{"compound": "PuRh3", "space_group": "R-3m, #166", "method": "GGA-PBEsol", "remark": "doubtful: a missing or small moment may come from starting with too little spin, or none", "density of states within about 0.4 eV of the Fermi level [states/eV per atom]": 3.475}
{"compound": "NiAs-type PtSn", "space_group": "P63/mmc", "system": "W substituting for Pt, 1 in 16", "method": "HSE", "density of states within about 0.4 eV of the Fermi level [states/eV per atom]": 0.343}
{"compound": "Ta2Mo", "space_group": "I4/mmm", "system": "neutral H interstitial, 27-atom cell", "method": "OFR2", "density of states within about 0.4 eV of the Fermi level [states/eV per atom]": 0.873}
{"compound": "Pd3Se2", "space_group": "R3, #146", "system": "substitutional P impurity at the Se site (P(Se)), 1 in every 14 substituted", "method": "r2SCAN+SOC", "density of states within about 0.4 eV of the Fermi level [states/eV per atom]": 0.401}
{"compound": "ScZr3Rh12", "space_group": "P4/mmm, #123", "system": "neutral Rh vacancy (V(Rh)) (site 3 of 5), simulation box of 32 atoms", "method": "r²SCAN", "density of states within about 0.4 eV of the Fermi level [states/eV per atom]": 0.861}
{"compound": "Mg2Pt3Pd8", "space_group": "P-1, #2", "method": "BEEF-vdW", "density of states within about 0.4 eV of the Fermi level [states/eV per atom]": 1.083}
{"compound": "Ca3Zn", "space_group": "Cmcm, #63", "method": "r²SCAN", "density of states within about 0.4 eV of the Fermi level [states/eV per atom]": 0.976}
{"compound": "tau4-FeAl3Si2", "space_group": "Pbcn, #60", "system": "substitutional Sb impurity at the Si site (Sb(Si)), 1 in every 8 substituted", "method": "r²SCAN", "density of states within about 0.4 eV of the Fermi level [states/eV per atom]": 0.233}
{"compound": "TiNbGaAl", "space_group": "Pmmm", "system": "Ge substituting for Ga, 1 in 8", "method": "GGA-PBEsol", "density of states within about 0.4 eV of the Fermi level [states/eV per atom]": 0.548}
{"compound": "VTe2", "space_group": "P-6m2", "system": "Sb substituting for Te (site 1 of 4), 12.5% Sb", "method": "DFT-LDA", "density of states within about 0.4 eV of the Fermi level [states/eV per atom]": 0.767, "spin polarisation near the Fermi level [%]": -11.24, "net spin moment of the cell [μB]": 3.877, "largest spin moment on one atom [μB]": 1.223}
{"compound": "Ti2ZnAl3", "space_group": "P63/mmc", "system": "neutral Zn-on-Ti antisite, 36-atom cell", "method": "r²SCAN", "density of states within about 0.4 eV of the Fermi level [states/eV per atom]": 0.558}
{"compound": "Ti5TaIr2", "space_group": "P-4m2, #115", "method": "r2SCAN+SOC", "density of states within about 0.4 eV of the Fermi level [states/eV per atom]": 1.079}
{"compound": "Mg5Y3", "space_group": "Cmmm, #65", "system": "neutral native Mg interstitial (Mg(i)), simulation box of 32 atoms", "method": "r2SCAN+SOC", "density of states within about 0.4 eV of the Fermi level [states/eV per atom]": 0.717}
{"compound": "CaAg2Sn", "space_group": "Pmmn, #59", "system": "substitutional Sr impurity at the Ca site (Sr(Ca)), 1 in every 8 substituted", "method": "N12", "density of states within about 0.4 eV of the Fermi level [states/eV per atom]": 0.258}
{"compound": "SrRhAs", "space_group": "P63/mmc", "system": "Y substituting for Sr, 1 in 8", "method": "mBEEF", "density of states within about 0.4 eV of the Fermi level [states/eV per atom]": 0.718}
{"compound": "V6IrGa", "space_group": "Pm-3, #200", "system": "neutral vanadium vacancy (Vac(V)), simulation box of 32 atoms", "method": "r²SCAN", "density of states within about 0.4 eV of the Fermi level [states/eV per atom]": 0.906}
{"compound": "HfVS2Se2", "system": "sheet", "method": "r2SCAN+rVV10", "density of states within about 0.4 eV of the Fermi level [states/eV per atom]": 0.361, "spin polarisation near the Fermi level [%]": 78.66, "largest spin moment on one atom [μB]": 1.348}
{"compound": "MgSc3Au2", "space_group": "P4/mmm", "system": "neutral Mg-on-Sc antisite (14-fold site), 54-atom cell", "method": "GGA-PBEsol", "density of states within about 0.4 eV of the Fermi level [states/eV per atom]": 0.905}
{"compound": "Ta5Mo3", "space_group": "C2/m, #12", "method": "GGA-PBEsol", "density of states within about 0.4 eV of the Fermi level [states/eV per atom]": 0.791}
{"compound": "CaY2Cu2Al7", "space_group": "C2/m, #12", "method": "DFT-LDA", "density of states within about 0.4 eV of the Fermi level [states/eV per atom]": 0.410}
{"compound": "LaCu10In", "space_group": "Pmmm", "system": "neutral Cu vacancy (site 3 of 5), 24-atom cell", "method": "GGA-PBEsol", "density of states within about 0.4 eV of the Fermi level [states/eV per atom]": 0.408}
{"compound": "BaMg9Al3", "space_group": "P-1, #2", "system": "neutral Al vacancy (V(Al)) (next to 2 Al and 8 Mg), simulation box of 26 atoms", "method": "HSE", "density of states within about 0.4 eV of the Fermi level [states/eV per atom]": 0.357}
{"compound": "YLuSc2In2O", "space_group": "Cmcm, #63", "method": "r²SCAN", "density of states within about 0.4 eV of the Fermi level [states/eV per atom]": 0.467, "energy of mixing from Y2Sc2In2O and Lu2Sc2In2O in the I4/mmm structure [meV/atom]": 1.458}
{"compound": "D022 TaAl3", "space_group": "I4/mmm", "system": "Pb substituting for Ta, 1 in 9", "method": "DFT-LDA", "density of states within about 0.4 eV of the Fermi level [states/eV per atom]": 0.306}
{"compound": "Pt5Pd2Zn", "space_group": "Pbam, #55", "system": "substitutional Fe impurity at the Pd site (Fe(Pd)), 1 in every 8 substituted", "method": "HSE", "density of states within about 0.4 eV of the Fermi level [states/eV per atom]": 0.581, "spin polarisation near the Fermi level [%]": -19.59, "net spin moment of the cell [μB]": 10.04, "largest spin moment on one atom [μB]": 3.812}
{"compound": "Mg2MnAu9", "space_group": "P4/mmm", "system": "neutral Au vacancy (site 2 of 4), 24-atom cell", "method": "r2SCAN+rVV10", "density of states within about 0.4 eV of the Fermi level [states/eV per atom]": 0.299, "spin polarisation near the Fermi level [%]": -10.04, "net spin moment of the cell [μB]": 9.432, "largest spin moment on one atom [μB]": 4.512}
{"compound": "CoCuSnBi", "space_group": "P3m1", "system": "neutral Bi vacancy, 36-atom cell", "method": "r2SCAN+SOC", "density of states within about 0.4 eV of the Fermi level [states/eV per atom]": 0.645}
{"compound": "Sr2IrPt3Ge4", "space_group": "C222, #21", "method": "HSE", "density of states within about 0.4 eV of the Fermi level [states/eV per atom]": 0.321}
{"compound": "NaBa3Nb2O9", "space_group": "P-3m1, #164", "system": "neutral O vacancy (V(O)) (next to 2 Nb), simulation box of 30 atoms", "method": "GGA-PBEsol", "density of states within about 0.4 eV of the Fermi level [states/eV per atom]": 0.000}
{"compound": "Ru4Zn2GaGe", "space_group": "P4/mmm, #123", "method": "GGA-PBEsol", "density of states within about 0.4 eV of the Fermi level [states/eV per atom]": 0.992}
{"compound": "MnIrCoAl", "space_group": "F-43m, #216", "system": "neutral Ir vacancy (V(Ir)), simulation box of 32 atoms", "method": "TM", "density of states within about 0.4 eV of the Fermi level [states/eV per atom]": 0.677, "spin polarisation near the Fermi level [%]": 55.22, "net spin moment of the cell [μB]": 29.57, "largest spin moment on one atom [μB]": 3.033}
{"compound": "Ta4C2SeS3", "space_group": "Pm", "method": "r²SCAN", "density of states within about 0.4 eV of the Fermi level [states/eV per atom]": 0.238}